## V4Pd2AlBi (Cm)
r2SCAN+rVV10 results
density of states within about 0.2 eV of the Fermi level: 0.848 states/eV per atom